Simulation summary

1. Ir [Fm-3m], free-standing 1.09 nm thick (110) film, 8 atomic layers, 300 K, current along [1-10]: RPBE on rescaled r2SCAN geometries (remark: not checked against measurements; a lower magnetic state may have been missed; functionals differ widely on its moments) ballistic conductance per width (Fermi level shifted by -0.2 eV) 18.7 G₀/nm, ballistic conductance per width (Fermi level shifted by -0.1 eV) 20.0 G₀/nm, ballistic conductance per width (Fermi level shifted by +0.1 eV) 23.1 G₀/nm, ballistic conductance per width (Fermi level shifted by +0.2 eV) 24.4 G₀/nm
2. the aqueous oxidation of the Si-Si bond of SiH(SiH3)F-SiH3 (a cluster model of silicon) by peracetic acid, 3 further explicit waters, etchant at 1 mol/L, multistep oxidation: LC-ωPBE-D3(BJ)/SMD//B3LYP-D4 (remark: this method missed its lab check; the change with temperature is unreliable) log10 of the Eyring rate per bond in s⁻¹ (80 °C, 1 mol/L of etchant) -2.6
3. bare Pt(111), HfCl4 adsorbed, 1.07 nm² cell: r2SCAN+rVV10 (remark: its electronic state is in doubt) change in the cell's dipole moment on adsorption (positive if its positive end points outward) -0.03 e Å, change in work function on adsorption 0.05 eV, zero-point correction to the adsorption energy 0.02 eV, harmonic entropy of adsorption (250 °C, 1 bar) -176 J/(mol K)
4. Yb-doped tetragonal (P42/nmc) Hf₀.₅Zr₀.₅O₂ with Yb on 12.5% of cation sites and compensating vacancies on 3.12% of O sites, σ = 0, single SQS configuration, Hf₁₄Zr₁₄Yb₄O₆₂: r2SCAN+rVV10 (remark: not checked against measurements; the tetragonal cell is distorted, and is tetragonal only on average) mean optical permittivity 4.81